Simulation summary

gaseous trimethoxy(methyl)silane (SiMe(OMe)3), C atom (bonded to 3 H and O; one of 3 alike), isolated molecule by r2SCAN on r2SCAN+rVV10 geometries -> C Bader charge (ground state) 0.53 e, Bader charge on C in the core-hole state, including the charge of the hole -0.54 e, highest minus lowest initial-state C 1s core-level shift (CLS) among like atoms 0.18 eV
gas-phase ion-pair formation e⁻ + W(O)Me2 → W(O)Me⁺ + CH3⁻ + e⁻ by r2SCAN-D4//ωB97X-D3(BJ) (remark: not checked against measurements; a ground state's spin is unsure) -> thermochemical threshold E_th(0 K) 10.75 eV
m-HfO2, Rh_Hf, net spin moment: 0 μB for charge -1, 1 μB for charge -2 by r2SCAN -> mass-weighted atomic displacement between the relaxed -1 and -2 charge states 2.98 amu^½ Å, ΔR_max between charge states -1 and -2 0.38 Å
AlPd (P2_13), N_i by r2SCAN + defect scattering theory (remark: not checked against measurements) -> specific residual resistivity (dilute limit) 59.4 μΩ cm per at.%
AlIr (Pm-3m), random distribution of interstitial oxygen, 2.8 for every 100 atomic sites of the perfect crystal by PBEsol -> density ρ 13.3 g/cm^3, volume change relative to the perfect crystal with the same number of lattice sites (uncertainty at least 0.5 percentage points) 2.4 %
bare Mo(110) versus methylated amorphous SiO2 (a model of SiOCH), with 2.8 Si-CH3 and 1.4 OH per nm², initial uptake of bis(ethylcyclopentadienyl)ruthenium after the inhibitor butanal (100 Pa; a layer with a one-molecule gap in each cell wherever it stays), precursor at 10 Pa by transition-state theory on rev-vdW-DF2//r2SCAN+rVV10 (no better than guessing on published processes) (remark: this method missed its lab check on sticking probabilities; first steps on ideal surfaces, not a film's selectivity; one patch of a glass that a learned potential made; the limits are for a further step that takes 1 s or no time; the slab may have a lower form; this approach missed its lab check on selectivity; uptake on Mo(110) may be too high; uptake on SiOCH may be too high) -> lower limit of the common logarithm of the Mo(110)-to-SiOCH uptake-rate ratio at 150 °C -0.7, upper limit of log10(R_Mo(110)/R_SiOCH) for uptake at 150 °C 2.2
3C-CSi (F-43m), N_i, 3C polytype, charge +2, C2v symmetry, local vibrational mode: the only one, mainly a stretch of C-N by r2SCAN -> Δω_harm (¹⁴N → ¹⁵N at the defect N) -23.7 cm-1, harmonic wavenumber shift on replacing ¹²C with ¹³C at a neighboring site 1.27 Å from the defect N atom -31.5 cm-1
amorphous Ga2O3, Ga atom (with a share of the trapped electrons; neighbours O at 1.85, 1.92 and 1.97 Å; nearest metal Ga at 2.41 Å; 2.47 Å from the defect) at interstitial H (charge -1; as a hydroxyl; nearest metals Ga at 2.4 Å, Ga at 2.5 Å, Ga at 2.5 Å, Ga at 2.6 Å and Ga at 2.9 Å) by HSE06 ΔSCF on r2SCAN geometries (remark: not checked against measurements; a learned potential made the glass; metals trap two of the electrons, and in HSE06 such forms are almost never as stable as charge +1; without the cell's charged background, about 0.2 eV higher per unit of positive charge) -> XPS chemical shift ΔE_b of the Ga 2p level relative to its mean in the defect-free film -0.27 eV
Ru (P6_3/mmc), adsorbed C* on the (0001) facet, C adsorbed in an hcp hollow at the A-type step (close-packed, square microfacet), coordinated to 2 edge Ru and 1 terrace Ru, 1 C per 8.1 Å of step length, unreconstructed stepped (01-19) surface, terraces averaging 10.5 Å in width between alternating A- and B-type steps by PBEsol -> height relative to the unrelaxed step edge 0.84 Å, lateral position relative to the bulk-terminated step edge (lower-terrace side positive) -0.70 Å, d_min(C-Ru) 1.91 Å
Br–Ag pair (neutral atoms, isolated), lowest electronic state found, relative to the separated-atom limit by scalar-relativistic MP2 (remark: not checked against measurements) -> interatomic potential energy U(r) at r = 0.45 Å 3369.2 eV, interatomic potential energy U(r) at r = 0.5 Å 2406.3 eV, interatomic potential energy U(r) at r = 0.6 Å 1333.6 eV, interatomic potential energy U(r) at r = 0.7 Å 799.0 eV, interatomic potential energy U(r) at r = 0.8 Å 490.9 eV, interatomic potential energy U(r) at r = 0.9 Å 299.3 eV
gaseous Fe(PF3)3, name: tris(trifluorophosphine)iron by ωB97M-V//ωB97X-D3(BJ) -> ground-state multiplicity 3
ZrO2 with the monoclinic P21/c structure and dual cation substitution by Lu (3.12%) and Ta (3.12%), zero pressure, one Zr30LuTaO64 SQS by HSE06 (remark: not checked against measurements) -> shortest pseudocubic lattice parameter 5.151 Å, intermediate axis length of the pseudocubic unit cell 5.197 Å, maximum pseudocubic lattice parameter 5.325 Å
a-In-Ga-O (cation ratio In:Ga = 3:1), O atom (bonded to 2 In and 1 Ga; 2.84 Å from the defect) at interstitial H (charge -1; as H on metal; nearest metals In at 1.9 Å, In at 2.0 Å, Ga at 2.8 Å, Ga at 3.2 Å and In at 3.4 Å) by HSE06 on r2SCAN geometries (remark: such values missed their lab check; a learned potential made the glass; usually not the lowest form at this charge) -> ¹⁷O NMR quadrupolar coupling parameter C_Q 5.13 MHz
amorphous InGaZnO4 of low density (5.53 g/cm³), O atom (bonded to 1 In and 2 Ga at 1.86 to 2.06 Å), defect-free, quenched sample 3 by r2SCAN with semicore states (remark: such values missed their lab check; a learned potential made the glass) -> ¹⁷O NMR quadrupolar coupling parameter C_Q 4.33 MHz
bare CoO(100), ligand transfer O* + Hhfac → O-H* + hfac*, which hands hfac to a top Co atom (originally bonded to 5 O), 1.42 nm² cell by r2SCAN+rVV10 (remark: a structure isn't fully relaxed) -> d(O–Co) of the new bond in the product 2.20 Å, d(H–O) of the new bond in the product 0.98 Å
CH3C(CH2)NH2 on Cu(111) by rev-vdW-DF2 -> adsorption-induced change in zero-point energy 0.03 eV, net Bader charge of the adsorbate 0.15 e, adsorption-induced work function change at a coverage of one adsorbate per 0.9 nm² -1.06 eV, highest adsorbate normal-mode frequency (harmonic approximation) 3521 cm-1
additional H atom in a-TaN, saddle point that sets the percolation threshold energy in one cell, nearby Ta at 1.82, 1.83 and 1.85 Å, not ZPE-corrected by PBEsol on rescaled r2SCAN geometries (remark: not checked against measurements; for H in metallic glasses such barriers are mostly above the measured ones; a learned potential made the glass) -> activation energy for permeation per atom relative to H2 gas 0.32 eV, diffusion energy barrier 0.63 eV
GeCl⁻ + F dissociation channel of electron attachment to an isolated GeFCl molecule by CCSD(T)//ωB97X-D3(BJ) (remark: not checked against measurements) -> thermochemical threshold E_th(0 K) 4.15 eV
pristine W(110), O atom (in CO; bonded to C, and to W of the surface) of reacted CO2 (split into CO (on W) and O (on W)), 0.88 nm⁻² coverage by PBEsol ΔSCF on r2SCAN+rVV10 geometries (remark: its lab check passed, but had no case like this; other products may be lower) -> E_B(O 1s) (E_F = 0, calibrated to one experimental line) 531.22 eV
third intermediate in the aqueous cleavage of the Si-N bond of Si(NH2)2F-NHSiH3 (a cluster model of silicon nitride) by H3PO4, 4 further explicit waters, etchant at 1 mol/L, associative path; at this point: adduct by B3LYP-D4/C-PCM -> Si–N distance to the leaving group 1.759 Å
an extra Ru atom in phosphosilicate glass with one P to eight Si, charge 0, mean over cells' lowest sites by r2SCAN+rVV10 on r2SCAN geometries (remark: not checked against measurements; the glass is a bond-switching model) -> solution energy referenced to bulk Ru 4.20 eV, incorporation energy relative to an isolated Ru atom -2.47 eV
GaN:Sn (P6₃mc) with [Sn] = 6.1×10²⁰ cm⁻³ (1.39% of Ga sites), periodic dopants in the neutral charge state, lattice vectors of the r2SCAN-relaxed undoped host, spin-orbit effects omitted by LAK on r2SCAN geometries (remark: the same calculation in HSE06 missed its lab check) -> calculated Δ(E_C − E_V) on doping for the host-like band edges -0.074 eV
amorphous Al2O3 surface with an OH density of 7.2 nm⁻², bis(ethylcyclopentadienyl)ruthenium adsorbed on a full inhibitor layer of butylphosphonic acid (bound by BuPO3H2 + OH* → PC4H10O3* + H2O; 5.4 per nm²), slab cell with a surface area of 1.11 nm² by optB88-vdW//r2SCAN+rVV10 (remark: not checked against measurements; one patch of a glass that a learned potential made; the reference layer relaxed to a lower form; the slab has a lower form) -> energy of molecular adsorption, with negative values meaning bound -0.99 eV
InIrLi2 (F-43m) by HSE06 (remark: not checked against measurements) -> combined area of the spin-up and spin-down Fermi surfaces 27.0 Å⁻², average carrier speed at the Fermi level 10.1 ×10⁵ m/s, density of states at the Fermi level 0.261 states/(eV atom)